According to GW (G0W0@r²SCAN), a sheet of PbSnS2 (P21/c) (2 layers) has a calculated E_gap of 2.01 eV. In experiments on bulk PbSnS2 (Pnma), the optical gap is 1.05 eV.
At the OFR2 level, W5MoNb2 (Immm) shows a calculated E_gap of 0.00 eV.